First-principles data

Task: estimate the rev-vdW-DF2 result for Mo(PF3)5 adsorbed on Si-terminated tetragonal MoSi2(112) precovered with 15.7 Si per nm² (1.65 nm² cell) (remark: the surface itself rearranges; the layer rearranges into a lower form than its reference; the search may have missed a lower arrangement of the layer; the layer is metastable).
Answer: d_min(Mo–Si), adsorbate Mo to surface Si 2.55 angstrom, length of the longest Mo-P bond within the adsorbed species 2.35 angstrom and length of the longest F-P bond within the adsorbed species 1.60 angstrom